[PBEsol] La6GeAs3S2 [P-1], neutral S interstitial, 36-atom cell: electronic density of states near the Fermi level (within about 0.4 eV) = 0.329 states/eV per atom